* amorphous MgSiO3 network, reaction Mg-O + HCl → Mg-Cl + H-O of one molecule with one Mg-O bond, at one 1.88 Å bond picked for a low product, with the attacked Mg bonded to 4 O, and the leaving O to 1 Si and 2 Mg at angles of 118° and 119° to the bond, before the molecule comes: r²SCAN+rVV10 (remark: a learned potential made the glass) Bader charge on the attacked Mg atom 1.68 e, net Bader charge on the departing O -1.63 e